Calculated properties

O dangling bond (backed by two Hf) near the interface of amorphous HfO<sub>2</sub> on monolayer WSe<sub>2</sub>, 1.5 Å into the amorphous HfO2 from interface 1, total charge 0, reaction: O-H + H′2 → O-H′ + HH′
functional: HISS + transition-state theory with a kT/h prefactor
remark: one path at one site in one model; not checked against measurements
log10 of the forward rate constant (s⁻¹) from the ZPE-corrected barrier at 125 °C: -11.5
log10 of the forward rate constant (s⁻¹) from the ZPE-corrected barrier at 400 °C: -1.3
log10(k<sub>reverse</sub> [s⁻¹]) at 125 °C, incl. ZPE: -10.8
log10(k<sub>reverse</sub> [s⁻¹]) at 400 °C, incl. ZPE: -0.9

gas-phase dissociation Ru(acac)(CO) → Ru(CO) + acac, acac: acetylacetonato
functional: r²SCAN-D4//ωB97X-D3(BJ)
remark: not checked against measurements
BDE(0 K): 3.89 eV

CCCC(ads) → 2 C2(ads) on RuAl(100) with Al termination
functional: harmonic transition-state theory on r²SCAN+rVV10//rev-vdW-DF2
remark: the same calculation in rev-vdW-DF2 missed its lab check on barriers
log10 of the forward rate constant in s⁻¹ at 200 °C: 9.4
log10 of the forward rate constant in s⁻¹ at 300 °C: 10.1
log10 of the forward rate constant in s⁻¹ at 400 °C: 10.5
log10 of the backward rate constant in site⁻¹ s⁻¹ at 300 °C and unit coverages: 6.7

Co-substituted polar orthorhombic ZrO<sub>2</sub> with Co on 6.25% of cation sites and 3.12% of the O sites vacant to compensate it, zero stress, single Zr<sub>30</sub>Co<sub>2</sub>O<sub>62</sub> SQS, homogeneous polarization switching via Pbcm, O ions crossing the cation planes
functional: DFT (r2SCAN)
remark: the same calculation in r2SCAN+rVV10 missed its lab check; real films switch at far lower fields
intrinsic switching field from the maximum slope of the energy path, forward: 13.9 MV/cm
intrinsic E<sub>c</sub> from the steepest slope of the path (backward): 13.9 MV/cm

SiH<sub>4</sub>* on the Ni-terminated δ-Ni<sub>2</sub>Si(100) surface (axes b < a < c)
functional: detailed balance with unit sticking on RPBE//rev-vdW-DF2
remark: the same calculation in rev-vdW-DF2 missed its lab check on binding energies
log10 of the desorption rate constant in s⁻¹ at 200 °C: 4.4
log10 of the desorption rate constant in s⁻¹ at 300 °C: 6.3
log10 of the desorption rate constant in s⁻¹ at 400 °C: 7.7

NiSi (Pnma), magnesium replacing nickel, rich limits from the elemental reference phases or the onset of spontaneous vacancy formation, neglecting secondary compound phases
functional: RPBE on r²SCAN geometries
remark: not checked against measurements
dissolution energy of Mg from bulk Mg (Ni-rich): 2.59 eV
dissolution energy of Mg from bulk Mg (Si-rich): 1.67 eV

Al<sub>2</sub>O<sub>3</sub>, primary knock-on aluminum atom, corundum lattice, primary knock-on atom with 6 bonds to O, 190-atom simulation cell at 0 K, initial velocity along [1 -0.81 -0.19 -0.49], 39° off the direction of a bond partner, impact parameter 0.7 Å for the Al atom 3.1 Å ahead, one run at a recoil energy of 56.3 eV
functional: HSE06 on r²SCAN geometries
remark: not checked against measurements
stored energy of the relaxed damage: 7.14 eV

aqueous equilibrium [B(OH)4]⁻ + H3PO4 ⇌ [B(HPO4)(OH)2]⁻ + 2 H2O, ligand, in any protonation state: phosphate
functional: r²SCAN-D4/SMD//B3LYP-D4 with 12 explicit outer waters
remark: not checked against measurements, and ωB97M-V/SMD's mean absolute error on binding constants is 1.8 log units
log_10 K (25 °C): 3.7

polar orthorhombic (Pca21) HfO2 with Ca on 3.12% of the cation sites and compensating vacancies on 1.56% of the O sites, (001) film at -1% biaxial strain, one quasi-random Hf31CaO63 cell, single domain, axis 1 the long one and 3 along the polarization as counted from fluorite
functional: DFT (r2SCAN)
remark: not checked against measurements
second-order elastic constant C11: 415 GPa
second-order elastic constant C22: 406 GPa
second-order elastic constant C33: 415 GPa
second-order elastic constant C23: 140 GPa
second-order elastic constant C13: 127 GPa
second-order elastic constant C12: 171 GPa

diamond-cubic Ge (Fd-3m), Hf on Ge's site, neutral, Hf relaxed off the site, like an interstitial beside a vacancy, 1e20 defects/cm³
functional: PBEsol (partly with r²SCAN force constants) + T-matrix and Boltzmann transport
remark: the same calculation in r2SCAN missed its lab check; rough, as its electronic state depends on the k-points; the host's gap nearly or wholly closes in this functional; rough, as an atom is too loosely held to be harmonic; sensitive to a small gap between the defect's levels
avg. phonon-defect relaxation rate 1/τ<sub>def</sub> (f = 0.5 THz): 32 ns⁻¹
avg. phonon-defect relaxation rate 1/τ<sub>def</sub> (f = 1 THz): 33 ns⁻¹
avg. phonon-defect relaxation rate 1/τ<sub>def</sub> (f = 1.5 THz): 57 ns⁻¹
avg. phonon-defect relaxation rate 1/τ<sub>def</sub> (f = 2 THz): 110 ns⁻¹
avg. phonon-defect relaxation rate 1/τ<sub>def</sub> (f = 3 THz): 150 ns⁻¹
avg. phonon-defect relaxation rate 1/τ<sub>def</sub> (f = 4 THz): 130 ns⁻¹

RuSi(110) (CsCl type, Ru/Si-terminated): cyclo[C(CH<sub>2</sub>CH<sub>3</sub>)(SiI)CHCHCHCH]* → cyclo[C(CH<sub>2</sub>CH<sub>3</sub>)(Si)CHCHCHCH]* + I*
functional: harmonic transition-state theory on RPBE//rev-vdW-DF2
remark: close to its periodic image, so may depend on the cell's size; DFT didn't follow the whole path
log10 of the forward rate constant in s⁻¹ at 200 °C: 7.4
log10 of the forward rate constant in s⁻¹ at 300 °C: 8.3
log10 of the forward rate constant in s⁻¹ at 400 °C: 8.9
log10 of the backward rate constant in site⁻¹ s⁻¹ at 300 °C and unit coverages: 8.3

tetragonal (P42/nmc) phase of Hf<sub>0.5</sub>Zr<sub>0.5</sub>O<sub>2</sub> doped with Ba on 3.12% of cation sites, with 1.56% of the O sites vacant for charge compensation, film constrained in plane to the (111) net of the polar phase, biaxially strained by +1%, own lowest-energy orientation, alloy modeled by one Zr<sub>16</sub>Hf<sub>15</sub>BaO<sub>63</sub> SQS
functional: DFT (r2SCAN)
remark: not checked against measurements; the tetragonal cell is distorted, and is tetragonal only on average
shortest pseudocubic lattice parameter: 5.144 Å
middle pseudocubic lattice parameter: 5.164 Å
longest edge of the pseudocubic cell: 5.175 Å

AlH<sub>2</sub>(N(CH<sub>3</sub>)<sub>2</sub>) adsorbed on Al-terminated Al<sub>3</sub>Ti(110)
functional: rev-vdW-DF2
remark: this method missed its lab check; some starts fell apart, so it may be short-lived
chemisorption or physisorption energy (negative if bound): -2.26 eV
E<sub>f</sub> (vs. Al(s), CH<sub>4</sub>(g), NH<sub>3</sub>(g), H<sub>2</sub>(g)): 0.11 eV

Si<sub>0.5</sub>Ge<sub>0.5</sub>(100)-(2×1) with its dimer atoms each bearing one F, etch step (*Ge)(*Si)SiF2 + H(g) → (*Si)SiHF2 + *Ge• (H• breaking the Si-Ge back bond, from the Si side; once the site has reacted with 1 F2), site where one silicon atom initially binds F, F, Si and Ge at 1.59, 1.59, 2.34 and 2.38 Å respectively, in-plane cell area 1.22 nm²
functional: RPBE//r²SCAN+rVV10
remark: not checked against measurements; its electronic state is in doubt; one random arrangement of the alloy
reaction energy from the separated reactants to the product: -1.34 eV

HCOO adsorbed on CO-precovered Rh(111) with 6.0 CO per nm², supercell area of 1.01 nm²
functional: RPBE//rev-vdW-DF2
remark: the same calculation in rev-vdW-DF2 missed its lab check on clean surfaces
formation energy relative to H<sub>2</sub>O(g), CH<sub>4</sub>(g) and H<sub>2</sub>(g): 2.15 eV
adsorption energy penalty vs. the clean surface (positive = weaker binding): 0.15 eV

magnesium-doped ZnO, hexagonal BN-like polymorph with planarity enforced, 41.7% cation-site doping, fully relaxed Zn<sub>28</sub>Mg<sub>20</sub>O<sub>48</sub> supercell, one special quasi-random structure
functional: r²SCAN+rVV10
average volume per cation: 22.16 Å3
ratio of lattice constants c/a: 1.249